r2SCAN with half a core hole gives the O atom (of those within 4 Å) whose 1s level changes most at an O vacancy (charge 0) in amorphous GaZnO_x (Ga/Zn = 1/1) (remark: such values missed their lab check; a learned potential made the glass; some sites include a lasting rearrangement of the glass) a dispersion (1 s.d.) of oxygen K-edge X-ray absorption centroids across 32 sites of 0.22 eV, a centre of gravity of the oxygen K-edge absorption spectrum in the range 528–548 eV (broadened by 1 eV, calibrated to the experimental ZnO peak), mean for the 10 sites with 2 Ga and 1 Zn nearest neighbours of 538.99 eV, a centre of gravity of the oxygen K-edge absorption spectrum in the range 528–548 eV (broadened by 1 eV, calibrated to the experimental ZnO peak), mean for the 6 sites with 2 Ga and 2 Zn nearest neighbours of 539.16 eV, a center of gravity of the O K-edge absorption from 528 to 548 eV (mean of the 4 sites coordinated to 3 Ga, 1 eV broadening, energy scale calibrated to the measured ZnO peak) of 539.20 eV, a centre of gravity of the oxygen K-edge absorption spectrum in the range 528–548 eV (broadened by 1 eV, calibrated to the experimental ZnO peak), mean for the 6 sites with 1 Ga and 2 Zn nearest neighbours of 538.98 eV and a centre of gravity of the oxygen K-edge absorption spectrum in the range 528–548 eV (broadened by 1 eV, calibrated to the experimental ZnO peak), mean for the 5 sites with 1 Ga and 3 Zn nearest neighbours of 538.92 eV.
r2SCAN with a full core hole predicts that the O atom (of those within 4 Å) whose 1s level changes most at an O vacancy (charge 0) in amorphous InGaO_x (In/Ga = 2/1) (remark: such values missed their lab check; a learned potential made the glass; some sites may ionize in a larger cell; some sites aren't minima in HSE06; some sites include a lasting rearrangement of the glass) has a dispersion (1 s.d.) of oxygen K-edge X-ray absorption centroids across 29 sites of 0.29 eV, a centre of gravity of the oxygen K-edge absorption spectrum in the range 528–548 eV (broadened by 1 eV, calibrated to the experimental ZnO peak), mean for the 4 sites with 2 In and 1 Ga nearest neighbours of 538.49 eV, a centre of gravity of the oxygen K-edge absorption spectrum in the range 528–548 eV (broadened by 1 eV, calibrated to the experimental ZnO peak), mean for the 6 sites with 2 In and 2 Ga nearest neighbours of 538.59 eV, a centre of gravity of the oxygen K-edge absorption spectrum in the range 528–548 eV (broadened by 1 eV, calibrated to the experimental ZnO peak), mean for the 8 sites with 3 In and 1 Ga nearest neighbours of 538.35 eV, a center of gravity of the O K-edge absorption from 528 to 548 eV (mean of the 3 sites coordinated to 4 In, 1 eV broadening, energy scale calibrated to the measured ZnO peak) of 537.88 eV and a centre of gravity of the oxygen K-edge absorption spectrum in the range 528–548 eV (broadened by 1 eV, calibrated to the experimental ZnO peak), mean for the 5 sites with 1 In and 2 Ga nearest neighbours of 538.70 eV.